crystal  space group  functional  result  lab value
InAs  P42/mnm  r2SCAN+rVV10  electron density of states mass 0.024 m_e; effective density of conduction states at 300 K 9.4e+16 per cm³; distance to the next conduction band 1.24 eV; hole mass 0.60 m_e; hole density of states mass 1.3 m_e; effective density of valence states at 300 K 3.7e+19 per cm³  InAs (F-43m): hole mass 0.41 m_e (298 K)
ZrCo2Cu  P4/mmm  r²SCAN  quadrupole coupling size (Co) 29.9 MHz; highest NQR line (Co) 6.41 MHz; field gradient Vzz (Cu) -1.11 ×10²¹ V/m²; field gradient's asymmetry (Cu) 0.00; quadrupole coupling size (Cu) 5.89 MHz; highest NQR line (Cu) 2.95 MHz  -